Computed values

Compound & Space group & Theory & Remark & Energy of mixing from CdSnAsSb and CdPbAsSb in the R3m structure [meV/atom] \\
\hline
Cd$_{3}$SnPb$_{2}$As$_{3}$Sb$_{3}$ & #8 & r2SCAN+rVV10+SOC & doubtful: it includes the strain energy of another functional's geometry & -0.388 \\